{"formula": "CuNiCr4Se8", "sg": "F-43m", "case": "neutral Cr vacancy, Cr-rich", "xc": "r2SCAN meta-GGA", "remark": "ends as Ni on Cr's site, 4.3 Å from a vacancy of Ni", "change of net moment [μB]": -1.5}
{"formula": "InAlAs2(110) with an YIn3 overlayer", "xc": "r2SCAN with HSE06 band edges", "remark": "this method failed its lab check", "electron barrier [eV]": 0.46, "hole barrier [eV]": 0.90}